Computed values

compound	space group	system	theory	remark	result
α-quartz SiO2	P3221	C on O's site next to interstitial Li	r²SCAN	C_O–Li_i(+1) is lower with its parts further apart	binding energy (isolated defects minus complex) for C_O⁰ + Liᵢ¹⁺ ⇌ (C_O-Liᵢ)¹⁺ -0.19 eV
wurtzite ZnO	P63mc	In on Zn's site next to Sn on Zn's site	r²SCAN	-	binding energy (isolated defects minus complex) for In_Zn¹⁺ + Sn_Zn²⁺ ⇌ (In_Zn-Sn_Zn)³⁺ -0.92 eV; binding energy (isolated defects minus complex) for In_Zn¹⁺ + Sn_Zn¹⁺ ⇌ (In_Zn-Sn_Zn)²⁺ -0.50 eV
hexagonal GeO₂	-	H interstitial paired with a H interstitial (Hᵢ–Hᵢ)	r²SCAN	-	binding energy (isolated defects minus complex) for Hᵢ¹⁺ + Hᵢ¹⁺ ⇌ (Hᵢ-Hᵢ)²⁺ -0.60 eV
InGaZnO₄	P2/m	Sn substitutional on Ga paired with a Sn substitutional on Ga (Sn_Ga–Sn_Ga), ordered alloy phase	HSE	-	binding energy (isolated defects minus complex) for Sn_Ga¹⁺ + Sn_Ga¹⁺ ⇌ (Sn_Ga-Sn_Ga)²⁺ -0.44 eV
wurtzite GaN	P63mc	As on N's site next to Zn on Ga's site	HSE	As_N–Zn_Ga can rearrange into a lower defect	binding energy (isolated defects minus complex) for As_N¹⁺ + Zn_Ga⁰ ⇌ (As_N-Zn_Ga)¹⁺ 1.25 eV; binding energy (isolated defects minus complex) for As_N¹⁺ + Zn_Ga¹⁻ ⇌ (As_N-Zn_Ga)⁰ 1.16 eV; binding energy (isolated defects minus complex) for As_N⁰ + Zn_Ga¹⁻ ⇌ (As_N-Zn_Ga)¹⁻ 0.11 eV
β-Si₃N₄	-	N monovacancy paired with a C substitutional on Si (V_N–C_Si)	PBE0	C_Si–v_N can rearrange into a lower defect	binding energy (isolated defects minus complex) for C_Si⁰ + V_N³⁺ ⇌ (C_Si-V_N)³⁺ 3.21 eV; binding energy (isolated defects minus complex) for C_Si⁰ + V_N¹⁺ ⇌ (C_Si-V_N)¹⁺ 2.74 eV; binding energy (isolated defects minus complex) for C_Si⁰ + V_N⁰ ⇌ (C_Si-V_N)⁰ 2.48 eV; binding energy (isolated defects minus complex) for C_Si⁰ + V_N¹⁻ ⇌ (C_Si-V_N)¹⁻ 1.82 eV; binding energy (isolated defects minus complex) for C_Si¹⁻ + V_N¹⁻ ⇌ (C_Si-V_N)²⁻ 2.22 eV
4H-SiC	P63mc	vacancy of Si next to interstitial O	HSE	v_Si–O_i(-2) can rearrange into a lower defect; v_Si–O_i can rearrange into a lower defect; v_Si(-4) may not be converged; v_Si can rearrange into a lower defect	binding energy (isolated defects minus complex) for E_F at the CBM 0.63 eV
diamond cubic Si	Fd-3m	F interstitial paired with an Au substitutional (Fᵢ–Au_Si)	HSE	-	binding energy (isolated defects minus complex) for E_F at the VBM 0.53 eV; binding energy (isolated defects minus complex) for E_F at midgap 0.75 eV; binding energy (isolated defects minus complex) for E_F at the CBM 0.42 eV; binding energy (isolated defects minus complex) for neutral pair from neutral constituents 1.32 eV